- SrAg2Te2 [P-3m1]: HSE06 calculated lowest direct bandgap 1.717 eV, direction-averaged hole mass mh (harmonic mean) 0.263 m₀
- CoRu2Sc3 [C2/m, #12]: optPBE-vdW density of electronic states g(E) within roughly 0.4 eV on either side of the Fermi level 0.819 states/eV per atom
- InRhLa4 [C2/c, #15], In-site Al (Al_In), 1 in 4: PBEsol energy of substitution 0.45 eV
- Ag3Au (010) surface [C2/m, #12], 8.6 Å film: r2SCAN density of electronic states g(E) within roughly 0.2 eV on either side of the Fermi level 0.288 states/eV per atom
- Ag3Te [P63/mmc, #194]: optB86b-vdW density of electronic states g(E) within roughly 0.2 eV on either side of the Fermi level 0.200 states/eV per atom
- Pt3Mo (100) surface [I4/mmm, #139], 7.7 Å film: HSE06 work function φ 5.38 eV
- KRhSe2 [R-3m], (11-20) surface, 5.8 Å film: PBEsol work function φ 3.55 eV
- CaCuP [P63/mmc], Ge substituting for P, 25% Ge: r2SCAN a 4.028 Å, cell parameter along the c axis 8.101 Å, doped-site bond distance d_avg, averaged over the 3 nearest neighbours 2.325 Å, lattice volume change on a per-atom basis 3.230 %
- In4Ag [I4/m, #87]: r2SCAN average volume per atom 23.9 Å3/atom
- Sc4ZrN4 [I4/m], neutral Sc vacancy, 36-atom cell, from the pure elements: r2SCAN formation enthalpy 4.23 eV
- In6Co4Ca (001) surface [I-42m, #121], 14.3 Å film: PBEsol magnetic moment per atom 0.26 μB per atom
- SnInAg2Au [Fmm2, #42]: HSE06 (remark: doubtful: it includes the strain energy of another functional's geometry) E_mix (ref. AuAg2In2 and AuAg2Sn2, both I4mm) 22.00 meV atom⁻¹
- CoLa2Ba2Te2O12 [R-3, #148]: PBEsol+DMFT largest paramagnetic-state d-shell local moment at long times 2.847 μ_B, largest unscreened (instantaneous) d-shell local moment 2.877 μ_B
- triiron silicide [P63/mmc, #194]: HSEsol calculated band-gap energy 0.00 eV; vs observed: Fe3Si (Fm-3m): band gap = 0 eV (metallic, no gap)
- CoMoAs2 [P63/mmc], (10-10) surface, 8.9 Å film: MACE-MPA-0 (machine-learned potential) E_surf 1.33 J m-2
- Mo5Ta3 [P4/mmm, #123], neutral Ta antisite on the Mo site (Ta_Mo) (next to 8 Mo), 32-atom cell, Ta-rich: r2SCAN formation enthalpy -0.48 eV
- ZnPt4Hf2Mg (10-10) surface [R-3m, #166], 6.5 Å film: HSE06 work function φ 3.88 eV
- TiNb3CN3 [R3m], (11-20) surface, 6.2 Å film: HSE03 density of electronic states g(E) within roughly 0.2 eV on either side of the Fermi level 0.324 states/eV per atom
- In2SeS (110) surface [Pmn21, #31], 7.6 Å film: revTPSS valence band maximum below the vacuum level 5.63 eV
- W2IrRh [P4/mmm], (110) surface, 3.9 Å film: HSE06 calculated band-gap energy 0.00 eV
- InPtMg [I4mm, #107]: HSE06 density of electronic states g(E) within roughly 0.2 eV on either side of the Fermi level 0.258 states/eV per atom, average Fermi velocity 10.06 10⁵ m/s
- Zn2Rh3MgO8 [R-3m, #166], neutral Rh vacancy (V_Rh), 28-atom cell: r2SCAN average displacement of first-nearest-neighbor atoms away from the defect site 0.151 Å, greatest distance moved by any host atom 0.189 Å
- SnTi2 [P63/mmc, #194], Ti-site Pb (Pb_Ti) (11-fold site), 1 in 24: HISS density of electronic states g(E) within roughly 0.4 eV on either side of the Fermi level 0.435 states/eV per atom
- Pd2TiHf3 (110) surface [P4mm, #99], 4.6 Å film: r2SCAN density of electronic states g(E) within roughly 0.2 eV on either side of the Fermi level 1.028 states/eV per atom
- SrPdZn [Pnma]: r2SCAN density of electronic states g(E) within roughly 0.4 eV on either side of the Fermi level 0.391 states/eV per atom, shear modulus (VRH average) 22.70 GPa, VRH-averaged elastic modulus E 60.31 GPa, ν (Hill average) 0.328, vL (polycrystal) 3.707 km/s, S-wave velocity of the polycrystalline material 1.875 km/s
- Pt2La8Se2Te3S [C2/m, #12]: PET-MAD-S 1.6 (machine-learned potential) S-wave velocity of the polycrystalline material 1.954 km/s, Debye temperature ΘD from the average sound velocity 208.6 K
- Pt5Mn3 [P2/m, #10]: PBEsol a 5.425 Å, unit-cell parameter b 3.857 Å, cell parameter along the c axis 5.437 Å
- CuRhScSi2 [I-4m2, #119]: HSE06 calculated band-gap energy 0.00 eV
- 1T-tantalum disulphide: vdW-DF3-opt2 density of electronic states g(E) within roughly 0.4 eV on either side of the Fermi level 0.468 states/eV per atom
- Sc2Si3 [Fdd2, #43], Sc-site Ta (Ta_Sc), 1 in 12: HISS density of electronic states g(E) within roughly 0.4 eV on either side of the Fermi level 0.271 states/eV per atom
- Ni2Pd2Co [I4/mmm, #139], neutral Ni antisite on the Co site (Ni_Co), 25-atom cell: PBEsol density of electronic states g(E) within roughly 0.4 eV on either side of the Fermi level 1.346 states/eV per atom, spin polarisation of the electronic states near the Fermi level -64.98 %, total spin moment per cell 18.41 μ_B, maximum spin magnetic moment on a single atom 1.962 μ_B
- TiAuAl, (11-20) film, about 9 Å thick, with Ga for the outermost Al: HSE06 work function φ 4.69 eV